Computed values

harmonic transition-state theory on r²SCAN+rVV10//rev-vdW-DF2 run on surface reaction CH₃C(O)₂CHC(CH)O* + O* ⟶ CH₃C(O)₂CC(CH)O* + OH* on the Ru(101̄5) slab (remark: the same calculation in rev-vdW-DF2 missed its lab check on barriers) finished: log10(kf/s⁻¹) at 200 °C, per site at unit coverages = -5.9, log10(kf/s⁻¹) at 300 °C, per site at unit coverages = -2.5, log10(kf/s⁻¹) at 400 °C, per site at unit coverages = -0.2, common logarithm of the rate constant of the back reaction in s⁻¹ per site, at 300 °C and unit coverages = -2.6
harmonic transition-state theory on optB88-vdW//rev-vdW-DF2 run on surface decomposition of CH₂OH* to HCHO* + H* on the Si termination of NbSi₂(101̄2) (remark: the same calculation in rev-vdW-DF2 missed its lab check on barriers) finished: log₁₀ of the forward rate constant kf (s⁻¹) at 200 °C = 6.2, log₁₀ of the forward rate constant kf (s⁻¹) at 300 °C = 7.3, log₁₀ of the forward rate constant kf (s⁻¹) at 400 °C = 8.2
harmonic transition-state theory on RPBE//rev-vdW-DF2 run on Mo(CO)₆(ads) → Mo(CO)₅(ads) + CO(ads) on O-covered Mo(110), initial O coverage 4.6 atoms nm⁻², 1.75 nm² cell (remark: may be too fast, as any rise to the separated fragments isn't counted) finished: log₁₀ of the forward rate constant kf (s⁻¹) at 200 °C = 8.2, log₁₀ of the forward rate constant kf (s⁻¹) at 300 °C = 9.0, log₁₀ of the forward rate constant kf (s⁻¹) at 400 °C = 9.5, log10 γ (reaction probability per gas-phase collision with the surface, no blocking by the layer, 300 °C) = 0.0
harmonic transition-state theory on RPBE//rev-vdW-DF2 run on *CH₂NH → *CH₂N + *H on t-MoSi₂(112) (tetragonal phase, Si-terminated) finished: log₁₀ of the forward rate constant kf (s⁻¹) at 200 °C = -0.3, log₁₀ of the forward rate constant kf (s⁻¹) at 300 °C = 2.0, log₁₀ of the forward rate constant kf (s⁻¹) at 400 °C = 3.6, common logarithm of the rate constant of the back reaction in s⁻¹ per site, at 300 °C and unit coverages = 0.6, log₁₀ of the surface reaction probability per collision from the gas phase at 300 °C = -6.4